First-principles data

| formula | case | method | remark | segregation energy from the film's middle (negative if favorable) [eV per Mg] |
|---|---|---|---|---|
| a free-standing (100) film of 6 cation layers cut from polar orthorhombic (Pca21) Hf0.5Zr0.5O2 | polar axis c, Hf and Zr in alternate planes, 1×2 cell, bare, doped with 1 Mg for Hf and 1 O vacancy per 51 Å² cell, dopants in the second cation layer at the face with the lower vacuum level before doping | r²SCAN on r²SCAN+rVV10 geometries | the same calculation in r2SCAN+rVV10 missed its lab check; the doped film is only metastable with the dopants in the middle; includes a rearrangement of a face with the dopants in the middle | -0.564 |
| vacuum-separated HfO2 (001) slab containing 6 cation layers and constructed from the monoclinic structure (space group P21/c) | 2×1 cell, bare, 1 Mg on Hf sites and 1 O vacancy per 53 Å² cell, dopants in the outermost cation layer | PBEsol on r²SCAN+rVV10 geometries | the same calculation in r2SCAN+rVV10 missed its lab check | -2.104 |